First-principles data

monoclinic SbVS<sub>4</sub> [C2/m], free-standing 2D crystal, 2 monolayers by r2SCAN+rVV10 → magnetic moment 0.3 μ_B/atom